Calculated properties

Calculations on a sheet of MoSe2 with HSE06 hybrid DFT yield an electron affinity of 3.6 eV. Calculations on the (010) surface of SnGeSiN4 in P21/m (6.3 Å film) with PBE+D3(BJ) yield an electron affinity of 5.1 eV. With PBE0@PBE, we obtain for the (11-20) surface of CaCd2As2 in P-3m1 (8.9 Å film) an electron affinity of 3.4 eV. With r2SCAN meta-GGA, we obtain for a free-standing 2D crystal of r-BN (thickness of 2 layers) (remark: doubtful) an electron affinity of 1.0 eV. Measurements on BN (cubic, F-43m) find an electron affinity of -0.3 eV. Calculations on a free-standing 2D crystal of InBr with DFT (PBE) yield an electron affinity of 2.6 eV. Calculations on the (11$\bar{2}$0) surface of rhombohedral Ba$_2$PCl in R$\bar{3}$m, No. 166 (6.8 Å slab) with DFT-LDA yield an electron affinity of 2.7 eV. With HSE06@PBE, we obtain for the (001) surface of rutile HfO$_2$ (8.0 Å slab) an electron affinity of 1.7 eV. Measurements on HfO2 (phase not stated) find an electron affinity of 2.7 eV. Calculations on the (10-10) surface of NaSrAs in P-62m (13.5 Å film) with PW91 yield an electron affinity of 2.3 eV.